DFT results

1. ordered MoS1.5Se0.5 [C2/m], nanosheet, N = 2 layers: PBE0@PBE calculated Eg^dir 2.645 eV
2. Be5CdO6 [Cm]: TPSS calculated largest Eg near the Fermi energy 2.577 eV, calculated E_LUMO − E_HOMO 2.577 eV
3. PbSSeSn [R3m], (11-20) surface plane, 10.7-Å-thick slab: GGA-PBE surface energy σ 0.29 J m-2
4. fluorite-type AuGa2, (111) surface plane, 14.1-Å-thick slab: PBEsol+D3 D(E) averaged from about 0.2 eV below to about 0.2 eV above EF 0.379 states/eV per atom
5. InS [P63/mmc], sheet, 1 layer: PBE0@PBE E_vac − E_VBM 7.28 eV
6. AgAl5Cu4 [Cm], (010) surface plane, 6.1-Å-thick slab: r²SCAN work function 4.72 eV
7. Hf8C5 [R-3m], W substituting for Hf (3-fold site), 1 in 16: GGA-PBEsol D(E) averaged from about 0.4 eV below to about 0.4 eV above EF 0.362 states/eV per atom
8. rock-salt AsCe, neutral Ce vacancy, supercell of 32 atoms: r²SCAN D(E) averaged from about 0.4 eV below to about 0.4 eV above EF 0.904 states/eV per atom, spin polarisation in the vicinity of the Fermi level 82.02 %, largest atomic spin magnetic moment 0.760 μB
9. HgMg3O6Zn2 [C2], (100) surface plane, 4.9-Å-thick slab: PBE0+D4 calculated bandgap 3.66 eV
10. Cd3HgTe4 [P-43m]: SevenNet-l3i5+D3(BJ) (machine-learned potential) V/N 34.9 Å^3/atom
11. Ca4Si6BC [R3]: GGA-PBE V/N 18.3 Å^3/atom
12. Ga4TeSe2S [P2/m]: PET-OMat-S+D3(BJ) (machine-learned potential) (remark: without LO-TO splitting) maximum zone-center phonon frequency (no LO-TO splitting) 306 cm-1